Crystal & Case & Method & Remark & log10 of the rate constant for desorption in s⁻¹ at 200 °C & log10 of the rate constant for desorption in s⁻¹ at 300 °C & log10 of the rate constant for desorption in s⁻¹ at 400 °C \\
\hline
SiH₄(ads) on Mo(111) & - & detailed balance with unit sticking on RPBE//rev-vdW-DF2 & the same calculation in rev-vdW-DF2 missed its lab check on binding energies; some starts fell apart, so it may be short-lived & 5.9 & 7.5 & 8.5 \\
AlH(CH₃)Cl adspecies on the Al termination of RuAl(100) & - & detailed balance with unit sticking on optB88-vdW//rev-vdW-DF2 & the same calculation in rev-vdW-DF2 missed its lab check on binding energies & -5.5 & -1.4 & 1.4 \\
HCl on Al-terminated θ-CuAl₂(001) & - & detailed balance with unit sticking on RPBE//rev-vdW-DF2 & the same calculation in rev-vdW-DF2 missed its lab check on binding energies; some starts fell apart, so it may be short-lived & 13.8 & 13.8 & 13.8 \\
RhCl₃ on Al/Rh-terminated RhAl(110) & - & detailed balance with unit sticking on RPBE//rev-vdW-DF2 & the same calculation in rev-vdW-DF2 missed its lab check on binding energies; some starts fell apart, so it may be short-lived & -13.3 & -7.9 & -4.2 \\
N2 adsorbed on Si-terminated TaSi2(10-12) & - & detailed balance with unit sticking on optB88-vdW//rev-vdW-DF2 & the same calculation in rev-vdW-DF2 missed its lab check on binding energies & 11.9 & 12.5 & 12.9 \\
TiBr₃ adsorbate on the Si termination of TiSi(210) (axis convention b < c < a) & - & detailed balance with unit sticking on rev-vdW-DF2 & this method missed its lab check on binding energies & -17.0 & -10.9 & -6.7 \\
AlH₂(CH₃) on Al/Ir-terminated IrAl(110) & - & detailed balance with unit sticking on rev-vdW-DF2 & this method missed its lab check on binding energies; a bond is so stretched that an adsorbate may be little more than its pieces & -23.0 & -16.1 & -11.3 \\
Al(CH₂CHCH₂)I₂ on Al/Co-terminated CoAl(110) & - & detailed balance with unit sticking on r2SCAN+rVV10//rev-vdW-DF2 & the same calculation in rev-vdW-DF2 missed its lab check on binding energies; an adsorbate has partly split; close to its periodic image, so may depend on the cell's size; some starts fell apart, so it may be short-lived; the slab's lower magnetic state isn't used & -23.9 & -16.3 & -11.0 \\
SiCl2 adsorbed on Si-terminated C49-TiSi2(021) (axes a < c < b) & - & detailed balance with unit sticking on r2SCAN+rVV10//rev-vdW-DF2 & the same calculation in rev-vdW-DF2 missed its lab check on binding energies & -9.1 & -4.6 & -1.5 \\
Al(CH3CH(CH2)CH3)2(N(CH3)2) adsorbed on Al-terminated Al3Ti(110) & - & detailed balance with unit sticking on rev-vdW-DF2 & this method missed its lab check on binding energies & 0.2 & 3.5 & 5.8 \\
O2 adsorbed on Co/Si-terminated CoSi2(110) & - & detailed balance with unit sticking on RPBE//rev-vdW-DF2 & the same calculation in rev-vdW-DF2 missed its lab check on binding energies & -8.7 & -4.4 & -1.4 \\
N₂(ads) on Ru(0001) & - & detailed balance with unit sticking on RPBE//rev-vdW-DF2 & the same calculation in rev-vdW-DF2 missed its lab check on binding energies & 12.6 & 13.1 & 13.3 \\
O₂ on Si/Ti-terminated Ti₅Si₃(0001) & - & detailed balance with unit sticking on RPBE//rev-vdW-DF2 & the same calculation in rev-vdW-DF2 missed its lab check on binding energies; its magnetic state may differ from rev-vdW-DF2's; the program warned about an electronic state; some starts fell apart, so it may be short-lived & -2.4 & 0.9 & 3.2 \\
HCHO on CsCl-structured RuSi(110), mixed Ru/Si termination & - & detailed balance with unit sticking on optB88-vdW//rev-vdW-DF2 & the same calculation in rev-vdW-DF2 missed its lab check on binding energies & 6.9 & 8.7 & 9.9 \\
CH₃CN on a NiSi(010) surface terminated by both Ni and Si atoms (indexed with b < a < c) & - & detailed balance with unit sticking on rev-vdW-DF2 & this method missed its lab check on binding energies & -0.9 & 2.1 & 4.3 \\
CO2 adsorbed on Si-terminated tetragonal WSi2(112) & - & detailed balance with unit sticking on optB88-vdW//rev-vdW-DF2 & the same calculation in rev-vdW-DF2 missed its lab check on binding energies & 6.7 & 8.4 & 9.6 \\
AlH(N(CH3)2)2 adsorbed on Al-terminated Al3Ta(110) & - & detailed balance with unit sticking on optB88-vdW//rev-vdW-DF2 & the same calculation in rev-vdW-DF2 missed its lab check on binding energies & -11.5 & -6.0 & -2.3 \\
SiI₄ adspecies on the Si termination of NbSi₂(101̄2) & - & detailed balance with unit sticking on r2SCAN+rVV10//rev-vdW-DF2 & the same calculation in rev-vdW-DF2 missed its lab check on binding energies; some starts fell apart, so it may be short-lived & 8.4 & 9.8 & 10.7 \\
HMe-amd adsorbed on Ir(111) & HMe-amd: N,N'-dimethylacetamidine & detailed balance with unit sticking on optB88-vdW//rev-vdW-DF2 & the same calculation in rev-vdW-DF2 missed its lab check on binding energies & -1.9 & 2.0 & 4.7 \\
RhH(PF₃)₄(ads) on Rh(111) & - & detailed balance with unit sticking on rev-vdW-DF2 & this method missed its lab check on binding energies; an adsorbed state has a lower form, perhaps behind a barrier & 6.9 & 9.1 & 10.6 \\
Al(CH₃)₂Cl(ads) on W(110) & - & detailed balance with unit sticking on RPBE//rev-vdW-DF2 & the same calculation in rev-vdW-DF2 missed its lab check on binding energies; some starts fell apart, so it may be short-lived & 7.9 & 9.6 & 10.7 \\
Ni(CH₂CHCH₂)₂ adspecies on the Si termination of NiSi₂(111) & - & detailed balance with unit sticking on optB88-vdW//rev-vdW-DF2 & the same calculation in rev-vdW-DF2 missed its lab check on binding energies & -12.9 & -7.6 & -3.8 \\
HI adsorbed on Al-terminated γ-TiAl(110) & - & detailed balance with unit sticking on r2SCAN+rVV10//rev-vdW-DF2 & the same calculation in rev-vdW-DF2 missed its lab check on binding energies; the slab's lower magnetic state isn't used & 12.0 & 12.3 & 12.6 \\
MoOBr₃ adspecies on the Si termination of Mo₃Si(110) & - & detailed balance with unit sticking on r2SCAN+rVV10//rev-vdW-DF2 & the same calculation in rev-vdW-DF2 missed its lab check on binding energies; some starts fell apart, so it may be short-lived & -18.2 & -11.7 & -7.1 \\
adsorbed F atom on the Si-terminated IrSi(011) surface (axes b < a < c) & - & detailed balance with unit sticking on optB88-vdW//rev-vdW-DF2 & the same calculation in rev-vdW-DF2 missed its lab check on binding energies & -43.2 & -33.1 & -26.0 \\
HCN adsorbed on the Si-terminated (101̄1) surface of hexagonal MoSi₂ & - & detailed balance with unit sticking on optB88-vdW//rev-vdW-DF2 & the same calculation in rev-vdW-DF2 missed its lab check on binding energies & -3.3 & 0.3 & 2.9 \\
AlH2(CH3) adsorbed on Al/Sc-terminated Al3Sc(111) & - & detailed balance with unit sticking on rev-vdW-DF2 & this method missed its lab check on binding energies; some starts fell apart, so it may be short-lived & -3.6 & 0.0 & 2.4 \\
NO adsorbed on N/Ti-terminated TiN(100) & - & detailed balance with unit sticking on optB88-vdW//rev-vdW-DF2 & the same calculation in rev-vdW-DF2 missed its lab check on binding energies & -3.8 & -0.2 & 2.3 \\
CH₂NH(ads) on Cu(111) & - & detailed balance with unit sticking on rev-vdW-DF2 & this method missed its lab check on binding energies & 8.8 & 10.0 & 10.8 \\
CH₃CH₂NHCH₃ on Ni-terminated δ-Ni₂Si(100), axes b < a < c & - & detailed balance with unit sticking on r2SCAN+rVV10//rev-vdW-DF2 & the same calculation in rev-vdW-DF2 missed its lab check on binding energies & -0.7 & 2.4 & 4.5 \\
MoO2Cl adsorbed on Mo/N-terminated β-Mo2N(001) & - & detailed balance with unit sticking on rev-vdW-DF2 & this method missed its lab check on binding energies & -37.7 & -27.8 & -20.8 \\
H₂ on Si-terminated RhSi(011) (MnP prototype, axes b < a < c) & - & detailed balance with unit sticking on optB88-vdW//rev-vdW-DF2 & the same calculation in rev-vdW-DF2 missed its lab check on binding energies & 11.6 & 11.5 & 11.5 \\